Calculated properties

crystal & space group & system & functional & remark & result \\
\hline
monoclinic sulfurous dichloride & P2_1/c, No. 14 & at 1 GPa & HSE06+D3 & doubtful & average electron effective mass 2.84 m_e \\
triclinic CH8N4O4Te & P-1, No. 2 & - & r2SCAN+rVV10 & - & hole conductivity effective mass (directional harmonic mean) 2.509 m_e \\
tetragonal Pt2VNiGe2 & P-4m2, No. 115 & - & DFT (LDA) & - & average DOS within approximately ±0.2 eV of the Fermi level 1.096 states/eV per atom; spin polarization near the Fermi level 12.38 %; highest spin magnetic moment among all atomic sites 0.817 μB \\
ZrTiPd2 & P4/mmm & -1.5% biaxial strain in the (001) plane, other dimensions held & DFT-PBEsol & - & average DOS within approximately ±0.2 eV of the Fermi level 0.957 states/eV per atom; mean magnitude of the group velocity on the Fermi surface 3.682 10⁵ m/s; strain energy 7.864 meV atom⁻¹; average in-plane stress (σxx + σyy)/2 (tensile > 0) -4.946 GPa \\
MnFe & Cmme & - & MEAM (force field) & - & average volume per atom 12 Å^3/atom \\
trigonal Fe3Al2Si & P-3m1, No. 164 & - & SevenNet-l3i5 (machine-learned potential) & - & bulk modulus 231 GPa \\
CeZnCd & P-62m & - & MACE-MPA-0 (machine-learned potential) & - & bulk modulus 49 GPa \\
Zr4Ir2Co & R-3m & +2% biaxial strain in the (0001) plane & PBEsol+DMFT & - & highest long-lived on-site d-electron moment in the paramagnetic (PM) phase 0.712 μB; maximum instantaneous local moment of a d shell 1.566 μB; m*/m_band 1.546 \\